Calculated properties

gaseous i-C3F7OCH3⁺, doublet, cation of: heptafluoroisopropyl methyl ether / ωB97X-D3(BJ) / carbon-carbon bond distance: 1.654 Å